Computed values

Q: What does r²SCAN give for BaPdAu2 (R-3m)?
A: The calculated energy band gap is 0.00 eV.

Task: estimate the r²SCAN result for YSc₂Ir₃ (P4/mmm, tetragonal).
Answer: B_0 164 GPa